Simulation summary

Q: What does PBEsol+D3(BJ) give for the neutral point defect V_Rb in RbTlO in C2/m (36-atom simulation cell)?
A: The computed largest gap near EF is 1.184 eV and the computed gap between the highest occupied and lowest unoccupied levels is 0.000 eV.

Task: estimate the MN15 result for the point defect Te_S (site 4 of 4) in MgPb4S4Se in Cm (on 1 of 12 sublattice sites).
Answer: computed largest gap near EF 2.202 eV and computed gap between the highest occupied and lowest unoccupied levels 2.202 eV